Simulation summary

Ag3Te [I4/mmm], (100) surface, 4.3 Å film by DFT (PBEsol) → IP 4.13 eV
CdPb₂Te₃(001) slab [No. 71], 19.9 Å film by r2SCAN+rVV10 → IP 4.58 eV
CoAs₂O₆(112̄0) slab [No. 162], 7.2 Å film by HSE06 hybrid DFT (remark: not the ground state) → IP 8.39 eV
zinc blende BP(110) slab, 14.4 Å film by r2SCAN+rVV10 → IP 5.72 eV
NiPdK₂H₆(112̄0) slab [No. 164], 5.6 Å film by DFT (PBEsol) → IP 2.14 eV
Ta2RuNiSi2 [R3m], (11-20) surface, 10.2 Å film by r2SCAN meta-GGA → IP 4.35 eV
In₃BiS₆(010) slab [No. 11], 7.7 Å film by HISS+SOC → IP 7.03 eV
Bi₂Mg₃, (0001) surface slab, about 14 Å thick, with Sb for the outermost Bi by HSE12s → IP 5.67 eV